Simulation summary

GGA-PBEsol run on CdGeTeO6 (space group P312, trigonal) finished: low-frequency dielectric constant = 10.9
GGA-PBEsol run on KO3I (space group P21/m, monoclinic) finished: low-frequency dielectric constant = 7.1; vs observed: static permittivity 16.9 (monoclinic, at 2 MHz)